DFT results

Compound  Space group  Theory  Atomic volume [Å³/atom]
Cu₂ZnNiO₄  P4₁22, tetragonal  HSEsol  9.4